Calculated properties

Q: What does r2SCAN give for interstitial Au in wurtzite AlN [P63mc] (charge +1)?
A: The nearest-neighbor Au–N distance is 1.95 Å, the Au–N distance to the 2nd nearest N atom is 2.08 Å, the nearest-neighbor Au–Al distance is 2.22 Å and the Au–Al distance to the 2nd nearest Al atom is 2.36 Å.